Simulation summary

| formula | case | method | remark | result |
|---|---|---|---|---|
| aqueous scission of the Ge-Ge bond in GeH-Ge by HF2⁻ at the corner of a 10-atom germanium cage terminated with H, a cluster model of Ge (111) | 1 M etchant, +3 explicit H2O, direct reaction, no adduct formed | r²SCAN-D4/SMD//B3LYP-D4 | this method missed its lab check | ΔG_RC relative to isolated reactants (T = 25 °C) 23.4 kJ/mol; Gibbs free energy change from the separated reactants to the bond-cleaved intermediate bearing a new group on the central atom at 25 °C 137.8 kJ/mol; ΔG‡(TS2, H transfer) measured from the separated reactants at 25 °C 136.5 kJ/mol; G(product complex) − G(separated reactants) at 25 °C 58.5 kJ/mol |
| oxidation of the Si-H bond of Si(GeH3)3-H (SiGe cluster model) by H2O2(aq) with F⁻(aq) | multi-step oxidation pathway, 3 extra explicit waters, 1 mol L⁻¹ pre-associated etchant | LC-ωPBE-D3(BJ)/SMD//B3LYP-D4 | this method missed its lab check | ΔG_RC relative to isolated reactants (T = 25 °C) 20.8 kJ/mol; G(TS1) − G(separated reactants) for Si–F formation at 25 °C 64.4 kJ/mol; ΔG(separated reactants → intermediate adduct) at 25 °C 57.5 kJ/mol; relative Gibbs energy of TS2 at 25 °C (forming H-O, breaking Si-H and O-O, transferring H, separated reactants = 0) 157.9 kJ/mol; G(product complex) − G(separated reactants) at 25 °C -384.4 kJ/mol |